Calculated properties

The band of the antisymmetric Hf-O stretch of O bonded to three Hf and Mo (mixed with the Hf-O stretch of O bonded to Hf and Mo; Mo-O stretch of O bonded to three Hf and Mo; one mode per cell) at the reacting site before the step O-MoO2Cl* + H2O → O-MoO2(OH)* + HCl (earlier: MoO2Cl2 binds at O-H and loses Cl as HCl) on (-111) facet of monoclinic HfO2 hydroxylated to 2.3 terminal and 2.3 bridging OH sites per nm² (supercell cross-section 1.3 nm²) was studied in rev-vdW-DF2 (remark: not checked against measurements; less sure, as it couples to atoms that were held), where its infrared intensity (per cell, field normal to the surface) equals 0.2 km/mol.
Within DFT (PBEsol), the band of the rock of CH3 bonded to C (mixed with the N-C stretch of CH2 bonded to C and N; C-C stretch of CH3 bonded to C; the 2nd highest in wavenumber of 3 such; one mode per cell) at the reacting site before the step O-H* + O-Hf(NEtMe)3* → (O)2Hf(NEtMe)2* + HNEtMe (earlier: Hf(NEtMe)4 binds at O-H and loses NEtMe as HNEtMe) on amorphous SiO2 with 4.1 OH per nm² (1.5 nm² cell) (remark: not checked against measurements; one small patch, and a learned potential made the glass; rough, from few k-points) is found to have an infrared intensity (per cell, summed over both in-plane directions) of 46 km/mol.
The band of the umbrella of CH3 bonded to N (2 modes per cell) at the reacting site after the step SiMe3* → SiMe2* + Me* (earlier: SiMe3(NMe2) dissociates at its bond to NMe2) on Al(111) with no preadsorbed species (supercell cross-section 1.1 nm²) was studied in rev-vdW-DF2 (remark: not checked against measurements; the product may have lower forms), where its infrared intensity (per cell, field normal to the surface) equals 0.2 km/mol.
The band of the O-H stretch of hydrogen-bonded OH bonded to two Al and Ru (the higher in wavenumber of 2 such; one mode per cell) at the reacting site after the step O-H* + Ru(EtCp)2 → O-Ru(EtCp)* + EtCpH on hydroxylated α-Al2O3(0001), with 15.3 bridging OH per nm² (1.4 nm² cell) was studied in DFT (PBEsol) (remark: not checked against measurements; the product may have lower forms; rough, from few k-points), where its infrared intensity (per cell, summed over both in-plane directions) equals 730 km/mol.
The band of the bend of OH bonded to In and Zn (the lower in wavenumber of 2 such; one mode per cell) at the reacting site before the step O-H* + O-SiH2(NHtBu)* → (O)2SiH2* + tBuNH2 (earlier: SiH2(NHtBu)2 binds at O-H and loses NHtBu as tBuNH2) on amorphous InGaZnO4 surface carrying 6.9 × 10¹⁴ OH/cm² (supercell cross-section 1.2 nm²) was studied in rev-vdW-DF2 (remark: not checked against measurements; one small patch, and a learned potential made the glass; less sure, as it couples to atoms that were held), where its infrared intensity (per cell, field normal to the surface) equals 13 km/mol.
Within r²SCAN+rVV10, the band of the O-H stretch of hydrogen-bonded OH bonded to three La (one mode per cell) at the reacting site after the step O-H* + MoO2Cl2 → O-MoO2Cl* + HCl on hydroxylated h-La2O3(0001) (10.0 OH nm⁻²) (supercell cross-section 1.2 nm²) (remark: not checked against measurements; one of several forms of this termination; the product may have lower forms) is found to have an infrared intensity (per cell, field normal to the surface) of 17 km/mol.
Within DFT (PBEsol), the band of the umbrella of CH3 bonded to Ga (one mode per cell) at the reacting site after the step GaMe3 → GaMe2* + Me* on bare Mo(110) (1.1 nm² cell) (remark: not checked against measurements; the product may have lower forms) is found to have an infrared intensity (per cell, field normal to the surface) of 0.4 km/mol.
The band of the bend of NH bonded to three Al (the 2nd highest in wavenumber of 4 such; one mode per cell) at the reacting site before the step N-H* + N-Hf(NH2)3* → (N)2Hf(NH2)2* + NH3 (earlier: HfCl4 binds at N-H and loses Cl as HCl, then NH3 replaces the grafted group's Cl with NH2, releasing HCl (three times)) on AlN(10-10) surface with each top-layer Al capped by one NH2 and each top-layer N by one H (supercell cross-section 0.9 nm²) was studied in r²SCAN+rVV10 (remark: not checked against measurements), where its infrared intensity (per cell, field normal to the surface) equals 1.4 km/mol.
The band of the antisymmetric C-H stretch of CH3 bonded to N (the lower in wavenumber of 2 such; 3 modes per cell) at the reacting site after the step N-H* + Hf(NEtMe)4 → N-Hf(NEtMe)3* + HNEtMe on Si(100)-(2×1), with one NH2 and one H on each dimer, and every NH2 on the same side of the row (1.2 nm² cell) was studied in DFT (PBEsol) (remark: not checked against measurements; the product may have lower forms), where its infrared intensity (per cell, field normal to the surface) equals 33 km/mol.
Within rev-vdW-DF2, the band of the rock of CH3 bonded to N (mixed with the antisymmetric N-C stretch of CH3 bonded to N; the 3rd highest in wavenumber of 4 such; one mode per cell) at the reacting site after the step Hf(NMe2)4 → Hf(NMe2)3* + NMe2* on bare Ru(0001) (1.0 nm² cell) (remark: not checked against measurements; the product may have lower forms) is found to have an infrared intensity (per cell, field normal to the surface) of 0.0 km/mol.
The band of the bend of CH bonded to two C (mixed with the bend of CH bonded to two C and Cu; the 6th highest in wavenumber of 8 such; one mode per cell) at the reacting site after the step aniline → NHPh* + H* (aniline dissociates at a bond to H) on bare Cu(111) (0.9 nm² cell) was studied in r²SCAN+rVV10 (remark: not checked against measurements; the product may have lower forms), where its infrared intensity (per cell, field normal to the surface) equals 0.9 km/mol.
Within rev-vdW-DF2, the band of the C-H stretch of CH3 bonded to N (the lower in wavenumber of 2 such; 3 modes per cell) at the reacting site after the step Ti(NMe2)4 → Ti(NMe2)3* + NMe2* on bare Ir(111) (1.0 nm² cell) (remark: not checked against measurements; the product may have lower forms) is found to have an infrared intensity (per cell, field normal to the surface) of 0.9 km/mol.